Computed values

r²SCAN gives interstitial H in amorphous InGaZnO4 of low density (5.53 g/cm³) (charge -1, as a hydroxyl whose O is bonded to Zn at 1.94 Å, Ga at 2.02 Å, with the next O 2.24 Å from H) (remark: a learned potential made the glass; this method's wavenumbers just missed their lab check) a harmonic O-H stretching frequency of 3760 cm⁻¹, a d(O–H) of 0.964 Å and a Bader charge on H of 0.56 e.